Computed values

ScTiCo2 in Fm-3m, double counting: fixed, bands: r2scan, kelvin: 600 | r2SCAN+DMFT at 600 K with a fixed double counting, paramagnetic | energy gap from paramagnetic DMFT: 0.0 eV | largest long-lived local moment of the paramagnet along a single axis from dynamical mean-field theory: 0.30 μ_B